Computed values

## Ti3YN5 (space group C2/m, #12)
DFT (r2SCAN) results
energy of formation: -1.75 eV/atom

## NiZnCuO3 (space group Cm, #8)
r2SCAN+U results
energy of formation: -1.18 eV/atom

## Co2GeO5 (space group P-1)
r2SCAN+U results
energy of formation: -1.41 eV/atom

## Cr4AlO12 (space group R3c, #161)
r2SCAN+U results
energy of formation: -1.98 eV/atom

## NiY2SrO5 (space group Pna21, #33)
r2SCAN+U results
energy of formation: -3.13 eV/atom

## MnCo3Se4 (space group P2/m, #10)
r2SCAN+rVV10 results
energy of formation: -0.38 eV/atom

## TiCsF3 (space group Cmcm, #63)
DFT (r2SCAN) results
energy of formation: -3.10 eV/atom

## Fe9Pd3N2 (space group P-3m1)
DFT (r2SCAN) results
energy of formation: -0.09 eV/atom

## MoV3O6 (space group Ia-3, #206)
r2SCAN+U results
energy of formation: -2.37 eV/atom

## PaNiSn (space group F-43m)
DFT (r2SCAN) results
energy of formation: -0.47 eV/atom

## Ga2SiO3 (space group P21, #4)
DFT (r2SCAN) results
energy of formation: -2.04 eV/atom

## CoBeS2 (space group R3m, #160)
DFT (r2SCAN) results
energy of formation: -0.82 eV/atom

## Mo19O49 (space group P1, #1)
r2SCAN+U results
energy of formation: -1.92 eV/atom

## TiGa2MgO6 (space group P-1, #2)
r2SCAN+rVV10 results
energy of formation: -2.69 eV/atom

## IrTeF7 (space group P21, #4)
r2SCAN+rVV10 results
energy of formation: -1.93 eV/atom

## Fe2V3C2 (space group I4/mmm, #139)
DFT (PBEsol) results
energy of formation: -0.40 eV/atom

## Hf2PdO6 (space group Pca21, #29)
DFT (r2SCAN) results
energy of formation: -2.63 eV/atom

## RuZr2O6 (space group P21/c, #14)
DFT (r2SCAN) results
energy of formation: -2.85 eV/atom

## TiGa2BaO6 (space group P21/c, #14)
DFT (r2SCAN) results
energy of formation: -2.73 eV/atom

## FeB3 (space group P21/m, #11)
DFT (r2SCAN) results
energy of formation: -0.08 eV/atom

## SrGePN3 (space group P21, #4)
r2SCAN+rVV10 results
energy of formation: -0.87 eV/atom

## Zr3C (space group P3m1, #156)
DFT (r2SCAN) results
energy of formation: -0.53 eV/atom

## Ge2Bi5 (space group P1, #1)
r2SCAN+rVV10 results
energy of formation: 0.06 eV/atom

## NbTeF2 (space group C2/m)
r2SCAN+rVV10 results
energy of formation: -2.13 eV/atom